First-principles data

## η-V3Zr3N
r2SCAN meta-GGA results
mean interband contribution to Im ε between 800 and 2500 nm: 50.2
spectrally averaged (700–1350 nm) volume-normalised absorption of a small nanosphere in water: 4.5 μm² per μm³
spectrally averaged (400–700 nm) volume-normalised absorption of a small nanosphere in water: 13.9 μm² per μm³

## ZrSiS (space group P4/nmm)
r2SCAN meta-GGA results
mean interband contribution to Im ε between 800 and 2500 nm: 10.8
spectrally averaged (700–1350 nm) volume-normalised absorption of a small nanosphere in water: 5.9 μm² per μm³
spectrally averaged (400–700 nm) volume-normalised absorption of a small nanosphere in water: 11.7 μm² per μm³

## YNi2Ge2 (space group I4/mmm)
r²SCAN+rVV10 results
mean interband contribution to Im ε between 800 and 2500 nm: 23.4
spectrally averaged (700–1350 nm) volume-normalised absorption of a small nanosphere in water: 8.6 μm² per μm³
spectrally averaged (400–700 nm) volume-normalised absorption of a small nanosphere in water: 19.8 μm² per μm³

## PdTe5 (space group P2/m)
r2SCAN meta-GGA results
mean interband contribution to Im ε between 800 and 2500 nm: 58.9
spectrally averaged (700–1350 nm) volume-normalised absorption of a small nanosphere in water: 2.3 μm² per μm³
spectrally averaged (400–700 nm) volume-normalised absorption of a small nanosphere in water: 13.8 μm² per μm³

## Pt3Si2 (space group Cmcm)
r2SCAN meta-GGA results
mean interband contribution to Im ε between 800 and 2500 nm: 20.5
spectrally averaged (700–1350 nm) volume-normalised absorption of a small nanosphere in water: 5.7 μm² per μm³
spectrally averaged (400–700 nm) volume-normalised absorption of a small nanosphere in water: 15.8 μm² per μm³

## Ni4SiB (space group P21/m)
r2SCAN meta-GGA results
mean interband contribution to Im ε between 800 and 2500 nm: 35.5
spectrally averaged (700–1350 nm) volume-normalised absorption of a small nanosphere in water: 4.7 μm² per μm³
spectrally averaged (400–700 nm) volume-normalised absorption of a small nanosphere in water: 15.1 μm² per μm³

## Zr6CN2 (space group P-31m)
r2SCAN meta-GGA results
mean interband contribution to Im ε between 800 and 2500 nm: 22.8
spectrally averaged (700–1350 nm) volume-normalised absorption of a small nanosphere in water: 6.3 μm² per μm³
spectrally averaged (400–700 nm) volume-normalised absorption of a small nanosphere in water: 16.3 μm² per μm³

## Al2TbGe2 (space group P-3m1)
r²SCAN+rVV10 results
mean interband contribution to Im ε between 800 and 2500 nm: 16.0
spectrally averaged (700–1350 nm) volume-normalised absorption of a small nanosphere in water: 7.5 μm² per μm³
spectrally averaged (400–700 nm) volume-normalised absorption of a small nanosphere in water: 11.5 μm² per μm³